rev-vdW-DF2//r²SCAN+rVV10 run on product state of O-H* + Ru(EtCp)(dmpd) → O-Ru(EtCp)* + Hdmpd on a-HfO2 at 6.7 OH nm⁻², H2 adsorbed, lateral cell area: 1.19 nm² (remark: not checked against measurements; one patch of a glass that a learned potential made; the reference surface relaxed to a lower form) finished: non-dissociative adsorption energy (negative if bound) = -0.18 eV
transition-state theory on rev-vdW-DF2//r²SCAN+rVV10 run on pristine (100) surface of TiN, reaction [C4H7O]* + HfCl4 → Cl* + [C4H7O]HfCl3* at a full inhibitor layer of butanal (bound by butanal → C4H7O* + ½ H2; 5.6 per nm²), less one molecule per cell,, 10 Pa gas pressure, 1.78 nm² cell (remark: not checked against measurements; from a constrained structure, not a true saddle; the rate leaves out the wait in a deeper state, so may be far too fast; the top may be a constrained point on the way into the layer; the top of the way in, as none of the reaction's own was located; with estimated vibrations) finished: Arrhenius activation energy Ea with the adsorbed state as initial state, T = 250 °C = 0.23 eV, base-10 logarithm of the reactive sticking coefficient, 250 °C = -5.2